DFT results

When Eu$_{3}$In$_{2}$C$_{2}$ (space group I4/mmm, no. 139) is calculated with r2SCAN, the magnetic moment is 3.16 Bohr magnetons per atom. We ran PBE on MnPtF$_{6}$ (space group R-3, no. 148) and found that its magnetic moment is 0.00 Bohr magnetons per atom. We ran PBEsol on CaRuRh2B2 (space group Cmmm) and found that its magnetic moment is 0.00 Bohr magnetons per atom. We ran r2SCAN on Ba$_{3}$Ta$_{6}$Si$_{4}$O$_{26}$ (space group P-62m, no. 189) and found that its magnetic moment is 0.00 Bohr magnetons per atom. When K$_{5}$PdSb$_{2}$ (space group R-3m, no. 166) is calculated with r2SCAN (remark: the magnetic order is undecided), the magnetic moment is 0.00 Bohr magnetons per atom. We ran r2SCAN on Li$_{3}$InCl$_{6}$ (space group Fmmm, no. 69) and found that its magnetic moment is 0.00 Bohr magnetons per atom. We ran HSE06 on InAlN$_{2}$ (space group I-42d, no. 122) and found that its magnetic moment is 0.00 Bohr magnetons per atom. When Li$_{2}$MnF$_{4}$ (space group Cmmm, no. 65) is calculated with r2SCAN (remark: the magnetic order is undecided), the magnetic moment is 0.00 Bohr magnetons per atom. When CaSeO$_{4}$ (space group I4$_{1}$/a, no. 88) is calculated with HSE06, the magnetic moment is 0.00 Bohr magnetons per atom. We ran r2SCAN on Eu$_{6}$TeO$_{12}$ (space group R-3, no. 148) and found that its magnetic moment is 1.89 Bohr magnetons per atom. We ran r2SCAN on MgBeSi$_{2}$N$_{4}$ (space group P2$_{1}$, no. 4) and found that its magnetic moment is 0.00 Bohr magnetons per atom. We ran r²SCAN+rVV10 on KGaTe$_{2}$ (space group I4/mcm, no. 140) and found that its magnetic moment is 0.00 Bohr magnetons per atom. When Mn$_{2}$Al$_{3}$Si$_{2}$ (space group I4/mmm, no. 139) is calculated with r2SCAN, the magnetic moment is 0.00 Bohr magnetons per atom. When NiRh$_{2}$O$_{4}$ (space group Fd-3m, no. 227) is calculated with PBE, the magnetic moment is 0.29 Bohr magnetons per atom. When Ca$_{2}$Hf$_{3}$O$_{8}$ (space group R-3m, no. 166) is calculated with HSE06, the magnetic moment is 0.00 Bohr magnetons per atom. We ran r2SCAN on Cs2AuI7 (space group I4/mmm) and found that its magnetic moment is 0.00 Bohr magnetons per atom. When Ag7CuAs4O14Cl (space group Cc) is calculated with r2SCAN (remark: the magnetic order is undecided), the magnetic moment is 0.04 Bohr magnetons per atom. When Cs$_{2}$KCeI$_{6}$ (space group Fm-3m, no. 225) is calculated with r²SCAN+U (remark: the magnetic order is undecided), the magnetic moment is 0.10 Bohr magnetons per atom. When In$_{2}$Se$_{3}$ (space group R3m, no. 160) is calculated with r²SCAN+rVV10, the magnetic moment is 0.00 Bohr magnetons per atom. We ran r²SCAN+rVV10 on LiH5TeO6 (space group Pc) and found that its magnetic moment is 0.00 Bohr magnetons per atom. When Ca$_{9}$Ag$_{2}$Zn$_{7}$ (space group P2/m, no. 10) is calculated with r2SCAN, the magnetic moment is 0.00 Bohr magnetons per atom. When HfBeZn (space group P6$_{3}$/mmc, no. 194) is calculated with r²SCAN+rVV10, the magnetic moment is 0.00 Bohr magnetons per atom. When SrZnSi2O6 (space group I4/m) is calculated with PBE, the magnetic moment is 0.00 Bohr magnetons per atom. When TiCuBe$_{4}$ (space group Cmmm, no. 65) is calculated with r2SCAN, the magnetic moment is 0.00 Bohr magnetons per atom.